Calculated properties

At the PBEsol on HSE06 geometries level, Al on Zr's site next to F on O's site in HfZrO4 in Pc (polar orthorhombic phase, Hf and Zr in alternate (001) planes, charge -1, spin 1/2, on the O site with 1 Hf and 2 Zr at a mean 2.11 Å, about C1 symmetry, nucleus: Hf with 7 O at 2.05 to 2.28 Å, 3.29 Å from the atom with the most spin) (remark: hardly checked against measurements for such a metal; the isotropic part lacks core polarization) shows an isotropic hyperfine coupling constant of ¹⁷⁷Hf of -4.76 MHz and a ¹⁷⁷Hf anisotropic hyperfine parameter b (A∥ = a + 2b) of 4.24 MHz.

At the r2SCAN on HSE06 geometries level, the N–Nb complex (N(O)–Nb(Hf)) in monoclinic HfO₂ (charge +1, spin 1/2, on the O site with 3 Hf at a mean 2.08 Å, about C1 symmetry, nucleus: Hf with 6 O at 2.02 to 2.25 Å and 1 N at 2.23 Å, 2.23 Å from the atom with the most spin) (remark: hardly checked against measurements for such a metal; this charge is never the stable one; the isotropic part lacks core polarization) shows an isotropic hyperfine coupling constant of ¹⁷⁷Hf of -16.9 MHz and a ¹⁷⁷Hf anisotropic hyperfine parameter b (A∥ = a + 2b) of -0.62 MHz.

According to HSE06, Si on Hf's site next to interstitial H in HfSiO4 in I41/amd (charge +2, spin 1/2, about C1 symmetry, nucleus: Hf with 8 O at 2.05 to 2.56 Å, 2.15 Å from the atom with the most spin) (remark: the isotropic part lacks core polarization) has an isotropic hyperfine coupling constant of ¹⁷⁷Hf of -16.3 MHz and a ¹⁷⁷Hf anisotropic hyperfine parameter b (A∥ = a + 2b) of 0.59 MHz.

According to HSE06, Hf on Al's site next to interstitial H in alpha-Al2O3 in R-3c (charge -1, spin 1/2, about C1 symmetry, nucleus: Hf with 1 H at 1.76 Å and 6 O at 2.07 to 2.21 Å, part of the defect and with the most spin) (remark: hardly checked against measurements for such a metal; the orbital term is left out, and may be large; the isotropic part lacks core polarization) has an isotropic hyperfine coupling constant of ¹⁷⁷Hf of -90.3 MHz and a ¹⁷⁷Hf anisotropic hyperfine parameter b (A∥ = a + 2b) of 17.4 MHz.